Computed values

r2SCAN+rVV10 predicts that CsP (P2₁2₁2₁, #19) has a computed band gap of 1.09 eV. hybrid DFT (HSE06) gives Tl₂MgSnO₆ (R3, #146) a computed band gap of 1.89 eV. hybrid DFT (HSE06) gives Y₂TeO₆ (P2₁2₁2₁, #19) a computed band gap of 5.26 eV. r2SCAN+rVV10 predicts that TlCuHgBr4 (P21/m) has a computed band gap of 1.27 eV. hybrid DFT (HSE06) predicts that C10H26Co3N4O20P4 (P-1) has a computed band gap of 4.80 eV. hybrid DFT (HSE06) gives Ca₅Ir₃O₁₂ (P6̄2m, #189) a computed band gap of 0.00 eV. hybrid DFT (HSE06) gives Cs₂NiAuO₄ (Fdd2, #43) a computed band gap of 2.45 eV. DFT (r2SCAN) predicts that MoCrPd₆ (P4/mmm, #123) has a computed band gap of 0.00 eV. r2SCAN+rVV10 predicts that Cs₄AgI₂Cl (P2/m, #10) has a computed band gap of 2.37 eV. hybrid DFT (HSE06) gives BiTe2Br4 (P-1) a computed band gap of 1.42 eV. hybrid DFT (HSE06) gives calcium nitride fluoride (Ca₂NF) (Fd3̄m, #227) a computed band gap of 3.00 eV. hybrid DFT (HSE06) gives VAtO₅ (Cc, #9) a computed band gap of 2.69 eV. DFT (r2SCAN) predicts that Ti₂MnPt₉ (P4/mmm, #123) has a computed band gap of 0.00 eV. hybrid DFT (HSE06) predicts that C10H11F4N3O6 (C2) has a computed band gap of 5.72 eV. hybrid DFT (HSE06) predicts that Ba₅Se₄S (Immm, #71) has a computed band gap of 2.84 eV. hybrid DFT (HSE06) gives NaHfVSe₄ (Cm, #8) a computed band gap of 1.04 eV.